According to r2SCAN shifted to the HSE06 gap, Cu₂ZnSiTeS₃ (space group Cm, no. 8) has a refractive index at long wavelengths of 2.67, an electronic permittivity of 7.15, a refractive index at 589 nm of 2.94, a birefringence at long wavelengths of 0.126, a birefringence at 589 nm of 0.196 and an onset of direct absorption at 1 per μm of 2.15 eV.

At the r2SCAN shifted to the HSE06 gap level, LiAuC₂ (space group P6̄m2, no. 187) shows a refractive index at long wavelengths of 2.30, an electronic permittivity of 5.28, a refractive index at 589 nm of 2.51, a birefringence at long wavelengths of 0.667, a birefringence at 589 nm of 0.778 and an onset of direct absorption at 1 per μm of 2.77 eV.

According to r2SCAN+U shifted to the HSE06 gap, YNi₂SbO₆ (space group R3, no. 146) has a refractive index at long wavelengths of 1.99, an electronic permittivity of 3.96, a refractive index at 589 nm of 2.03, a birefringence at long wavelengths of 0.025, a birefringence at 589 nm of 0.026 and a Abbe number of 34.

According to r2SCAN+rVV10 shifted to the HSE06 gap, BaLaNiS₃ (space group Cmcm, no. 63) has a refractive index at long wavelengths of 2.51, an electronic permittivity of 6.30, a refractive index at 589 nm of 2.51, a birefringence at long wavelengths of 0.145, a birefringence at 589 nm of 0.223 and an onset of direct absorption at 1 per μm of 1.80 eV.

According to r2SCAN+rVV10 shifted to the HSE06 gap, C₅H₄BrClCuN (space group P2₁/c, no. 14) has a refractive index at long wavelengths of 1.89, an electronic permittivity of 3.57, a refractive index at 589 nm of 1.96, a birefringence at long wavelengths of 0.242, a birefringence at 589 nm of 0.296 and a Abbe number of 14.

According to r2SCAN+rVV10 shifted to the HSE06 gap, KMnAs (space group P4/nmm, no. 129) has a refractive index at long wavelengths of 2.70, an electronic permittivity of 7.30, a refractive index at 589 nm of 3.27, a birefringence at long wavelengths of 0.218, a birefringence at 589 nm of 0.444 and an onset of direct absorption at 1 per μm of 1.93 eV.

According to r2SCAN shifted to the HSE06 gap, SrPbCr₂O₈ (space group P3̄m1, no. 164) has a refractive index at long wavelengths of 2.06, an electronic permittivity of 4.24, a refractive index at 589 nm of 2.17, a birefringence at long wavelengths of 0.012, a birefringence at 589 nm of 0.009 and a Abbe number of 12.

At the r2SCAN+rVV10 shifted to the HSE06 gap level, Cs2Hg3Sn2S8 (space group P-1) shows a refractive index at long wavelengths of 2.30, an electronic permittivity of 5.30, a refractive index at 589 nm of 2.45, a birefringence at long wavelengths of 0.107, a birefringence at 589 nm of 0.141 and an onset of direct absorption at 1 per μm of 2.86 eV.

At the r2SCAN+rVV10 shifted to the HSE06 gap level, Cs₂Ca₃Cl₈ (space group C2/m, no. 12) shows a refractive index at long wavelengths of 1.58, an electronic permittivity of 2.50, a refractive index at 589 nm of 1.60, a birefringence at long wavelengths of 0.005, a birefringence at 589 nm of 0.005 and a Abbe number of 47.

According to r2SCAN+U shifted to the HSE06 gap, Ce2NBr3 (space group I41/a) has a refractive index at long wavelengths of 2.00, an electronic permittivity of 4.00, a refractive index at 589 nm of 2.04, a birefringence at long wavelengths of 0.034, a birefringence at 589 nm of 0.038 and a Abbe number of 32.

According to r2SCAN shifted to the HSE06 gap + SOC, Pt₃P₂S₈ (space group P3̄m1, no. 164) has a refractive index at long wavelengths of 2.51, an electronic permittivity of 6.29, a refractive index at 589 nm of 2.69, a birefringence at long wavelengths of 0.142, a birefringence at 589 nm of 0.134 and an onset of direct absorption at 1 per μm of 2.95 eV.

According to r2SCAN+U+rVV10 shifted to the HSE06 gap, Cs₃MnBr₅ (space group I4/mcm, no. 140) has a refractive index at long wavelengths of 1.72, an electronic permittivity of 2.96, a refractive index at 589 nm of 1.75, a birefringence at long wavelengths of 0.001, a birefringence at 589 nm of 0.001 and a Abbe number of 35.